Within ωB97M-V/C-PCM//B3LYP-D4, the aqueous acid etch step on an oxidized Hf nitride surface (cluster HfF3-NHHf(OH)3, Hf-N bond hydrolyzed with H3O⁺) (3 extra explicit H2O, [etchant] = 1 M, hydrolysis pathway) (remark: this method missed its lab check; includes the metal's uptake of water; the metal may hold too few waters; forms with a further bridge, which can be much lower, were left out) is found to have a G(reactant complex) − G(separated reactants) at 25 °C of -262.6 kJ mol⁻¹, a Gibbs energy of activation Δ‡G from separated reactants (hafnium–nitrogen bond cleavage, T = 25 °C) of -179.0 kJ mol⁻¹ and a ΔG of the product complex vs. separated reactants (25 °C) of -288.3 kJ mol⁻¹.
Within LC-ωPBE-D3(BJ)/SMD//B3LYP-D4, the aqueous cleavage of the Ge-H bond of Ge(GeH3)3-H (a cluster model of germanium) by acid hydrolysis with H3O⁺ (3 further explicit waters, etchant at 1 mol/L, direct path with no adduct) (remark: this method missed its lab check) is found to have a G(reactant complex) − G(separated reactants) at 25 °C of 33.1 kJ mol⁻¹, a ΔG‡ vs. separated reactants (Ge–O formation, Ge–H cleavage, 2 H transfers, 25 °C) of 149.6 kJ mol⁻¹ and a ΔG of the product complex vs. separated reactants (25 °C) of 34.9 kJ mol⁻¹.
the aqueous cleavage of the Si-N bond of Si(NH2)3-NH2 (a cluster model of silicon nitride) by HF2⁻ (6 further explicit waters, etchant at 1 mol/L, associative path) was studied in PBE0-D3(BJ)/SMD//B3LYP-D4 (remark: this method missed its lab check), where its G(reactant complex) − G(separated reactants) at 25 °C equals -8.8 kJ mol⁻¹, its ΔG‡(TS1) vs. separated reactants (Si–F formation, 25 °C) equals 17.8 kJ mol⁻¹, its free energy ΔG of the reaction intermediate referenced to infinitely separated reactants (adduct, 25 °C) equals -35.1 kJ mol⁻¹, its free energy of the second transition state (Si–N bond breaking) relative to the isolated reactants at 25 °C equals -7.7 kJ mol⁻¹ and its ΔG of the product complex vs. separated reactants (25 °C) equals -47.2 kJ mol⁻¹.
SiF3–OSiH3 + H3O⁺(aq) (Si–O acid hydrolysis, SiO2 cluster model) (1 extra explicit H2O, 1 M etchant, associative mechanism) was studied in PBE0-D3(BJ)/SMD//B3LYP-D4 (remark: this method missed its lab check; with so few waters the separated reactants lie too high, so the etchant seems too reactive), where its G(reactant complex) − G(separated reactants) at 25 °C equals 32.6 kJ mol⁻¹, its ΔG‡(TS1) vs. separated reactants (Si–O formation, 25 °C) equals 87.7 kJ mol⁻¹, its relative Gibbs energy of intermediate 1 (adduct, 25 °C, separated reactants = 0) equals 79.8 kJ mol⁻¹, its TS2 free energy vs. free reactants (2 H transfers, 25 °C) equals 109.6 kJ mol⁻¹ and its ΔG of the product complex vs. separated reactants (25 °C) equals 59.0 kJ mol⁻¹.
Within LC-ωPBE-D3(BJ)/SMD//B3LYP-D4, the wet-etch step in which aqueous HF2⁻ breaks the Mo-O bond of the MoO3 cluster model MoO2(OH)-OMoO2OH (4 extra explicit H2O, [etchant] = 1 M, incoming ligand coordinates to the metal first) (remark: this method missed its lab check; includes the metal's uptake of water; the metal may hold too few waters; forms with a further bridge, which can be much lower, were left out) is found to have a G(reactant complex) − G(separated reactants) at 25 °C of -13.1 kJ mol⁻¹, a ΔG‡(TS1) vs. separated reactants (Mo–F formation, 25 °C) of 2.1 kJ mol⁻¹, a Gibbs free energy of the first intermediate (bond intact, new non-water ligand on the metal) relative to the separated reactants at 25 °C of -40.5 kJ mol⁻¹, a ΔG(separated reactants → TS2) for Mo–F bond formation with transfer of H at 25 °C of -15.4 kJ mol⁻¹, a ΔG(separated reactants → Int2) at 25 °C, with the bond still intact and a new ligand other than water on the metal of -38.3 kJ mol⁻¹ and a G_rel of the 3rd TS (H transfer, T = 25 °C, zero at separated reactants) of -34.6 kJ mol⁻¹.
Within PBE0-D3(BJ)/SMD//B3LYP-D4, Si–O scission in Si(OH)2F-OH by H2F3⁻(aq) (with 3 extra explicit water molecules and 1 M etchant, via an associative route) (remark: this method missed its lab check) is found to have a G(reactant complex) − G(separated reactants) at 25 °C of -4.3 kJ mol⁻¹, a ΔG‡(TS1) vs. separated reactants (Si–F formation, 25 °C) of 34.6 kJ mol⁻¹, a relative Gibbs energy of intermediate 1 (adduct, 25 °C, separated reactants = 0) of 4.0 kJ mol⁻¹, a TS2 free energy vs. free reactants (3 H transfers, 25 °C) of 19.0 kJ mol⁻¹, a Gibbs energy ΔG of the 2nd intermediate (addition complex) relative to the infinitely separated reactants at 25 °C of 12.5 kJ mol⁻¹ and a relative Gibbs energy of TS3 (Si-O scission, 25 °C, separated reactants = 0) of 23.3 kJ mol⁻¹.
the reaction of HF with ScF2(H2O)–NHSc(OH)2(H2O) (model compound for ScN) that cleaves the Sc–N linkage in aqueous solution (3 extra explicit H2O, [etchant] = 1 M, incoming ligand coordinates to the metal first) was studied in LC-ωPBE-D3(BJ)/SMD//B3LYP-D4 (remark: this method missed its lab check; includes the metal's uptake of water; the metal may hold too few waters; forms with a further bridge, which can be much lower, were left out), where its G(reactant complex) − G(separated reactants) at 25 °C equals -89.7 kJ mol⁻¹, its ΔG‡(TS1) vs. separated reactants (Sc–F formation, 25 °C) equals -70.1 kJ mol⁻¹, its Gibbs free energy of the intermediate (bond intact, new non-water ligand on the metal) relative to the separated reactants at 25 °C equals -122.0 kJ mol⁻¹, its relative Gibbs energy of TS2 (Sc-N cleavage and H transfer, 25 °C, separated reactants = 0) equals -72.0 kJ mol⁻¹ and its ΔG of the product complex vs. separated reactants (25 °C) equals -180.1 kJ mol⁻¹.
Within r²SCAN-D4/SMD//B3LYP-D4, the aqueous cleavage of the In-N bond of InCl2(H2O)-NHIn(OH)2(H2O) (a cluster model of InN) by HF2⁻ (3 further explicit waters, etchant at 1 mol/L, a path on which the metal first binds the new group) (remark: this method missed its lab check; includes the metal's uptake of water; the metal may hold too few waters; forms with a further bridge, which can be much lower, were left out) is found to have a G(reactant complex) − G(separated reactants) at 25 °C of -52.1 kJ mol⁻¹, a ΔG‡(TS1) vs. separated reactants (In–F formation, 25 °C) of -31.2 kJ mol⁻¹, a Gibbs free energy of the intermediate (bond intact, new non-water ligand on the metal) relative to the separated reactants at 25 °C of -67.5 kJ mol⁻¹, a relative Gibbs energy of TS2 (In-N cleavage and H transfer, 25 °C, separated reactants = 0) of -13.0 kJ mol⁻¹ and a ΔG of the product complex vs. separated reactants (25 °C) of -90.2 kJ mol⁻¹.